formula & space group & system & experiment & theory & remark & result \\
\hline
CrPSe$_{3}$ & C2/m & - & - & r²SCAN+rVV10 & - & D$_{calc}$ 4.82 g cm⁻³; E$_{hull}$ (compound itself excluded from the hull) 22 meV per atom; cohesive energy 3.53 eV per atom \\
SrZn2 & Imma & - & - & DFT-r2SCAN & - & ΔE$_{f}$ -0.25 eV per atom \\
CaYO$_{2}$(O$_{2}$) & Cm & - & - & r²SCAN+rVV10 & - & ΔE$_{f}$ -2.65 eV per atom \\
moganite-type aluminium orthophosphate & - & aluminum self-interstitial & - & r²SCAN, against HSE06's band edges & - & donor level below the CBM 2.42 eV; acceptor CTL w.r.t. VBM 5.68 eV; distance of the deepest charge transition level from the closer band edge 3.84 eV \\
GaSiO$_{3}$(100) surface & C2/c & - & - & HSE06, as a correction to r²SCAN+rVV10 & - & E$_{vac}$ − E$_{VBM}$ (HSE06) 6.01 eV; electron affinity χ of the lowest-energy surface calculated with HSE06 1.78 eV \\
Sc$_{2}$HfO$_{5}$ & Cmcm & - & - & DFT-HSE06 & - & calculated minimum direct band gap 6.69 eV \\
Co3AgN & No. 221 & - & - & DFT-r2SCAN & - & G 91 GPa; tensile modulus 236 GPa \\
KDyS$_{2}$ & R$\bar{3}$m & - & - & r²SCAN+rVV10 & - & ΔE$_{f}$ -2.21 eV per atom \\
La$_{7}$TeBr$_{12}$ & R$\bar{3}$ & - & - & r²SCAN+rVV10 & - & G 11 GPa; tensile modulus 28 GPa \\
KMgSb & P4/nmm & - & - & DFT-r2SCAN & - & energy cost of the most favourable interchange of two atoms of different species 3.05 eV \\
ZrVTc2 & Fm-3m & (110) surface & - & DFT-r2SCAN & - & surface energy γ 2.58 J m⁻² \\
La2S3 & Pnma & - & La2S3 (phase not stated): band gap 2.7 eV & DD-RSH-CAM with spin-orbit coupling & - & calculated energy gap 1.87 eV \\
YIn(BO3)2 & R-3 & (10-14) surface & - & band alignment in G0W0 (on r²SCAN's bands) & - & G0W0 ionization potential 8.71 eV; electron affinity χ at the G_0W_0 level 1.87 eV; conduction-band margin for H₂ generation at pH 7 from one-shot GW 2.15 eV; hole driving force for water oxidation (G0W0, pH 7) 3.45 eV; G₀W₀ minimum band-edge margin for overall water splitting at neutral pH on the lowest-energy surface 2.15 eV \\
scandium disilicide (ScSi$_{2}$) & Cmcm & - & - & DFT-r2SCAN & - & G 74 GPa; tensile modulus 176 GPa \\
Pr$_{2}$CoAl$_{4}$Si$_{2}$ & I4/mmm & compare: mixture & - & DFT-PBEsol & 4f levels left out & V$_{0}$ (PBEsol) 18.81 Å³ per atom; energy of formation ΔE$_{f}$ (GGA-PBEsol) -0.609 eV per atom \\
ordered Hg$_{0.25}$Zn$_{0.75}$Te & Pmn2$_{1}$ & - & - & the Wannier-Mott model (on r²SCAN's masses and permittivity) & by the Wannier-Mott model & calculated electron–hole binding energy counted in the optical gap E$_{opt}$ 0.01 eV \\